NbSnS₄, 2D sheet
functional: AM05
work function: 5.61 eV

VSe2, sheet
functional: PW91
remark: doubtful
work function: 5.19 eV

Ta₃Se₂S₄, 2D sheet
functional: DFT-PBEsol
work function: 5.76 eV

SnGeBi₄Se₈, 2D sheet, biaxially strained in plane by +2.4%
functional: DFT (LDA)
remark: doubtful
work function: 5.65 eV

MnCrS₂Br₂, 2D sheet
functional: DFT-PBEsol
work function: 5.24 eV

SnMoS₄, 2D sheet
functional: DFT (LDA)
work function: 6.16 eV

TaS₂, 2D sheet, biaxially strained in plane by -1.5%
functional: MS2
work function: 6.01 eV

WSe₂, 2D sheet
functional: rev-vdW-DF2
work function: 4.54 eV

NbS2, sheet
functional: DFT (LDA)
work function: 6.28 eV

PtSSe, 2D sheet
functional: DFT-r2SCAN
remark: doubtful
work function: 4.82 eV

LaTe₃, 2D sheet, biaxially strained in plane by -1%
functional: DFT-PBE
work function: 5.00 eV

RuFeBr6, sheet, +1.6% biaxial strain in its plane
functional: DFT-PBEsol
remark: doubtful
work function: 5.78 eV